DFT results

Ru<sub>3</sub>Ta [Pm-3m, no. 221] | DFT (PBE) | heat of formation -0.18 eV per atom
Si<sub>4</sub>CGe<sub>3</sub> [Pm, no. 6], +3.6% uniaxial strain along [001] | DFT (PBE) | longest C–neighbour distance in the first coordination sphere 2.227 Å | average Poisson strain -0.484 %
AlGaO<sub>3</sub> [R3c, no. 161] | MACE-MPA-0 (machine-learned potential) | ΔE (vs. R3 phase) -4.99 meV atom⁻¹
hafnium oxysulfide [P2<sub>1</sub>3, no. 198], +0.75% biaxial strain in the (001) plane | PET-MAD-S 1.6+D3(BJ) (machine-learned potential) | ΔE vs. the undeformed cell 1.323 meV atom⁻¹ | average in-plane normal stress (+ tensile, − compressive) 1.877 GPa